DFT results

formula; space group; case; theory; result
CaLu2Po4; P2/m; neutral Po vacancy (5-fold site), 28-atom cell; DFT-HSE06; "calculated max. energy gap near E_F 0.649 eV; calculated occupied-unoccupied gap 0.649 eV"
Ba3 Ca1 Mg1; Cmcm; (010)-oriented surface, 12.1 Å thin film; DFT-PBEsol; surface energy σ 0.34 J/m²